{"compound": "In3GaSbP3", "space_group": "R3m", "method": "LDA", "crystallographic density D_x [g/cm^3]": 5.128, "mean nearest-neighbor separation [angstrom]": 2.471, "lattice constant a [angstrom]": 8.300, "lattice parameter c [angstrom]": 10.24, "mean interatomic distance between indium and its 4 nearest neighbouring atoms [angstrom]": 2.588, "mean interatomic distance between gallium and its 4 nearest neighbouring atoms [angstrom]": 2.440}
{"compound": "ordered Sn0.25Si0.25Ge0.5", "space_group": "P-4m2, #115", "method": "r²SCAN", "crystallographic density D_x [g/cm^3]": 4.899, "mean nearest-neighbor separation [angstrom]": 2.485, "mean interatomic distance between silicon and its 4 nearest neighbouring atoms [angstrom]": 2.444, "mean interatomic distance between tin and its 4 nearest neighbouring atoms [angstrom]": 2.609}